When Cl_C in HfNbCN in R3m (substituted fraction x = 1/7) is calculated with DFT (PBEsol), the density of states within about 0.4 eV of the Fermi level is 0.373 states/eV per atom.
When Cl_O in B3 ZnO (6.25% Cl doping) is calculated with DFT (PBEsol), the lattice constant a is 4.614 Å, the mean distance from the doped site to its 4 nearest neighbours is 2.397 Å and the change in volume per atom is 4.174 %.
We ran DFT (PBE) on I_Se in Zn2SSe in P3m1 (25% I doping, +1% biaxial strain in the (0001) plane) and found that its lattice constant a is 3.985 Å, its lattice constant c is 6.683 Å, its mean distance from the doped site to its 4 nearest neighbours is 2.827 Å and its change in volume per atom is 3.712 %.
We ran DFT-LDA on neutral N_i in IrRhAl4 in I4/mmm (supercell size: 24 atoms) and found that its density of states within about 0.4 eV of the Fermi level is 0.308 states/eV per atom.
We ran RPBE on the (0 1 0) facet of HfTiSi4 in Amm2 (3.6 Å slab) (remark: doubtful: it includes the strain energy of another functional's geometry) and found that its surface energy is 1.87 J/m2.
When Ga2Al3P2As3 in Cm is calculated with DFT (PBEsol), the longitudinal speed of sound in a polycrystal is 5.907 km/s, the transverse speed of sound in a polycrystal is 3.363 km/s and the elastic Debye temperature is 398.6 K.
When the (11-20) facet of HfZrCN in R3m (8.1 Å slab) is calculated with DFT (PBEsol), the surface energy is 3.33 J/m2.
When an isolated sheet of BiSbSe3 in R3m (layer number N = 1) is calculated with SevenNet-l3i5+D3(BJ) (machine-learned potential), the formation energy is -0.27 eV/atom.
When ZrTiNO in R3m is calculated with DFT (PBEsol), the formation energy is -2.28 eV/atom.
When the (1 1 1) facet of Ir2P in Fm-3m (6.5 Å slab) is calculated with RPBE (remark: doubtful: it includes the strain energy of another functional's geometry), the surface energy is 1.93 J/m2.
When Cs2MgTiBr6 in P-3m1 is calculated with SCAN, the net magnetic moment is 0.20 μB/atom.
When Au substituting for Cd in wurtzite CdS in P63mc (1 in 18) is calculated with PET-OMat-S (machine-learned potential), the substitution energy is 1.94 eV.
When Ge_Al (site 3 of 3) in InGaAl3As5 in R3m (substituted fraction x = 1/12) is calculated with DFT (PBE), the lattice constant a is 4.133 Å, the lattice constant c is 50.46 Å, the mean distance from the doped site to its 4 nearest neighbours is 2.566 Å and the change in volume per atom is 0.787 %.
We ran r2SCAN meta-GGA on the (110) surface of Ba2YNbO6 in Fm-3m (9.0 Å film) and found that its surface energy is 1.44 J/m2.
We ran HSE06 hybrid DFT on an isolated sheet of GeBi2Te4 in R3m (layer number N = 1) and found that its calculated smallest direct gap is 0.832 eV. As measured, bulk GeBi2Te4 (R-3m) has a band gap of 0.18 eV.
We ran DFT (PBEsol) on SrHfP2 in R-3m and found that its lattice constant a is 3.852 Å and its lattice constant c is 20.41 Å.